Computed values

Formula	System	Theory	Remark	Result
a-InGaZnO$_4$ (low density, 5.24 g/cc)	Zn atom (bonded to 4 O at 1.95 to 2.08 Å), defect-free, melt-quenched sample 1	r2SCAN with semicore states	such values missed their lab check; a learned potential made the glass	quadrupole coupling C_Q of ⁶⁷Zn -21.3 MHz
a-In–Ga–Zn–O with cation ratio In:Ga:Zn = 3:1:1	Zn atom (bonded to 4 O; 2.63 Å from the defect) at interstitial H (charge +1; as a hydroxyl; nearest metals Ga at 2.5 Å, Zn at 2.6 Å, In at 2.7 Å, In at 2.9 Å and In at 3.1 Å)	LAK on r2SCAN geometries	such values missed their lab check; a learned potential made the glass	quadrupole coupling C_Q of ⁶⁷Zn -16.7 MHz
amorphous In-Ga-Zn oxide (In:Ga:Zn = 1:1:2)	Zn atom (bonded to 3 O; to 4 O without the defect; 1.65 Å from the defect) at an O vacancy (charge 0; the missing O was bonded to 2 In and 2 Zn; nearest metals Zn at 1.7 Å, In at 1.8 Å, In at 2.5 Å, Zn at 2.6 Å and Zn at 3.5 Å)	HSE06 on r2SCAN geometries	such values missed their lab check; a learned potential made the glass	quadrupole coupling C_Q of ⁶⁷Zn -16.5 MHz
a-In–Ga–Zn–O with cation ratio In:Ga:Zn = 4:2:3	Zn atom (bonded to 5 O at 1.94 to 2.42 Å), defect-free, melt-quenched sample 2	HSE06 on r2SCAN geometries	such values missed their lab check; a learned potential made the glass; the sign means little, as η is near 1	quadrupole coupling C_Q of ⁶⁷Zn -17.4 MHz
a-In–Ga–Zn–O with cation ratio In:Ga:Zn = 1:1:4	Zn atom (bonded to 4 O; 2.32 Å from the defect) at interstitial H (charge +1; as a hydroxyl; nearest metals Zn at 2.3 Å, Zn at 2.4 Å, Zn at 2.4 Å, Zn at 2.6 Å and Zn at 2.7 Å)	LAK on r2SCAN geometries	such values missed their lab check; a learned potential made the glass; includes a lasting rearrangement of the glass	quadrupole coupling C_Q of ⁶⁷Zn -14.0 MHz
a-In–Ga–Zn–O with cation ratio In:Ga:Zn = 2:1:2	Zn atom (bonded to 4 O at 1.95 to 2.03 Å), defect-free, melt-quenched sample 4	HSE06 on r2SCAN geometries	such values missed their lab check; a learned potential made the glass	quadrupole coupling C_Q of ⁶⁷Zn -18.7 MHz
amorphous Ga-Zn oxide (Ga:Zn = 1:2)	Zn atom (bonded to 4 O; 3.75 Å from the defect) at an O vacancy holding one H (charge -1; as H on metal; the missing O was bonded to 2 Ga and 2 Zn; nearest metals Ga at 1.8 Å, Zn at 2.6 Å, Zn at 2.8 Å, Zn at 3.3 Å and Zn at 3.4 Å)	r2SCAN	such values missed their lab check; a learned potential made the glass; metals trap two of the electrons, and in HSE06 such forms are almost never as stable as charge +1; includes a lasting rearrangement of the glass	quadrupole coupling C_Q of ⁶⁷Zn 18.2 MHz; field-gradient asymmetry η 0.80
amorphous In-Zn-O with In:Zn = 1:3	Zn atom (bonded to 4 O; 3.91 Å from the defect) at an O vacancy holding one H (charge -1; as H on metal; the missing O was bonded to 1 In and 3 Zn; nearest metals Zn at 2.0 Å, Zn at 2.1 Å, Zn at 2.4 Å, In at 2.5 Å and Zn at 3.1 Å)	LAK on r2SCAN geometries	such values missed their lab check; a learned potential made the glass; it may ionize in a larger cell; metals trap two of the electrons, and in HSE06 such forms are almost never as stable as charge +1; includes a lasting rearrangement of the glass	quadrupole coupling C_Q of ⁶⁷Zn -15.7 MHz